tetragonal CaZrF₆ (space group P4₂/m, no. 84) was studied in DFT (r2SCAN), where its average volume per atom equals 12.8 A^3/atom.
Within hybrid DFT (HSE06), trigonal Ag₂ZrCl₆ (space group P-31m, no. 162) is found to have a computed bandgap energy of 3.54 eV.